Calculated properties

compound; space group; system; functional; remark; result; measured
MoAu3; R-3m, #166; -; PBEsol; -; "elastic constant C33 280.4 GPa; elastic constant C44 39.21 GPa; Poisson's ratio (Hill average) 0.427; longitudinal speed of sound in a polycrystal 3.720 km/s; transverse speed of sound in a polycrystal 1.329 km/s; elastic Debye temperature 176.6 K"; -
Ag2ZnGeS4; I-42m; -; HSEsol; -; calculated smallest direct gap 1.622 eV; band gap = 2.5 eV (tetragonal)
Mg2ZnHgSSe3; Pm; -; HSE06; -; "shortest distance from S to its first shell of neighbours 2.449 Å; longest distance from S to its first shell of neighbours 2.582 Å"; -
ZnGeSb2; R3m, #160; -; r2SCAN; -; "density 5.523 g/cm³; mean distance to the nearest neighbour 2.619 Å; lattice constant a 4.342 Å; lattice constant c 21.08 Å; mean distance from the Sb site to its 4 nearest neighbours 2.660 Å"; -
Cu12Si5; R32; -; PET-OMat-S (machine-learned potential); -; volume 12.3 Å³ per atom; -
La2PdPtAu2Al4; Amm2; -; PET-OMat-S (machine-learned potential); -; "shear modulus (Hill average) 23.62 GPa; Young's modulus (Hill average) 65.48 GPa; Poisson's ratio (Hill average) 0.386; longitudinal speed of sound in a polycrystal 3.822 km/s; transverse speed of sound in a polycrystal 1.648 km/s; elastic Debye temperature 202.1 K"; -
Ni2InSn3; P42/mcm; -; HSE06; -; density of states within about 0.4 eV of the Fermi level 0.275 states/eV per atom; -
UIrGa5; P4/mmm, #123; under uniaxial strain of +0.5% in the [100] direction; r2SCAN; -; calculated band gap 0.00 eV; -
NbWMoSe6; Cm, #8; biaxial ε_∥ = -3%, (010) plane; r2SCAN; -; density of states within about 0.2 eV of the Fermi level 0.392 states/eV per atom; -
C3H9ClSn; P21/m, #11; P = 4 GPa; rVV10; -; volume 9.1 Å³ per atom; -
SrAg2GeS4; Pmn21, #31; -; r2SCAN; -; hole mass (harmonic mean over directions) 0.877 m_e; -
Ru2Mo2Si3Ge; P4mm; on the lattice of Co2Mo2Si3Ge; r2SCAN; -; calculated band gap 0.00 eV; -
Pb2SnO4; I4/mmm, #139; P = 12 GPa; HSE06; -; calculated band gap 2.98 eV; -
Ir3Au5; P4/mmm, #123; -; r2SCAN+rVV10; -; calculated band gap 0.00 eV; -
InGa2TeSe2; P3m1, #156; -; PET-OMAD-S+D3(BJ) (machine-learned potential); -; "shear modulus (Hill average) 20.04 GPa; Young's modulus (Hill average) 50.74 GPa; elastic constant C11 79.77 GPa; elastic constant C12 26.33 GPa; elastic constant C13 17.46 GPa; elastic constant C33 52.30 GPa"; -
Cu3MnSe2S2; Cmm2; -; optB88-vdW; -; calculated band gap 0.00 eV; -
NpOSe; P4/nmm, #129; -; HSE06; doubtful: the cells may be in different spin or electronic states, so their differences needn't come from the stated change; largest spin moment on one atom 3.198 μB; -
TiGaCl6; R-3; -; SevenNet-0 (machine-learned potential); without LO-TO splitting; highest zone-center phonon 250 cm⁻¹; -
HgReF6; R-3, #148; -; PBEsol; doubtful; lattice constant c 16.47 Å; -
TiZnBi; I4/mmm, #139; -; r2SCAN; -; volume 20.4 Å³ per atom; -
Ta2W3; R-3m, #166; under uniaxial strain of -3% in the [0001] direction; r2SCAN; -; "density of states within about 0.2 eV of the Fermi level 0.511 states/eV per atom; energy relative to the unstrained cell 12.86 meV/atom; uniaxial stress, positive in tension -9.377 GPa"; -
MgZnPb; P63/mmc, #194; -; HSE06; -; density of states within about 0.2 eV of the Fermi level 0.424 states/eV per atom; -
Co3Al4; I4/mmm, #139; -; PBEsol; -; "elastic constant C13 118.8 GPa; elastic constant C33 205.0 GPa; elastic constant C44 131.5 GPa; largest spin moment on one atom 0.989 μB; Poisson's ratio (Hill average) 0.298; longitudinal speed of sound in a polycrystal 6.689 km/s"; -
MnCo5Ga4; P4/mmm, #123; -; optB86b-vdW; -; "density of states within about 0.2 eV of the Fermi level 0.594 states/eV per atom; spin polarisation near the Fermi level 42.87 %; largest spin moment on one atom 2.799 μB"; -